Computed values

ordered Al₀.₅In₀.₅Pt (space group Cmcm) by DFT (r2SCAN) => N(E) within ~0.2 eV of E_F 0.240 states/eV per atom
NaPSe₂ (space group R3̄m) by hybrid DFT (HSE06) => computed band gap E_g 0.9 eV